formula	method	remark	substitution energy of B for Si (B referenced to gas-phase BH3 minus 3/2 H2, Si to solid Si) [eV]	seg. energy (ref. like site at depth 4.5 Å, negative favors this site) [eV]
B in place of one Si atom 2.7 Å below the Si-terminated hexagonal MoSi2(10-11) surface	rev-vdW-DF2	this method missed its lab check on pure metals	0.36	0.01